DFT results

With DD-r²SCANH, we obtain for a neutral Zn-on-Te antisite (ZnTe) in Zn4S3Te in #115 (32-atom cell) a theoretical largest energy gap near the Fermi level of 1.585 eV and a theoretical energy gap between occupied and unoccupied states of 1.585 eV. Calculations on Ir substituting for Hg in cinnabar (HgS) in P3221 (1 in 12) with DSH yield a theoretical largest energy gap near the Fermi level of 1.553 eV, a theoretical energy gap between occupied and unoccupied states of 1.553 eV, a total magnetic moment per cell of 1 μB and a largest local magnetic moment (spin contribution) of 0.614 μB. Experimentally, undoped HgS (hexagonal, P3121) has a band gap of 2.0 eV (300 K).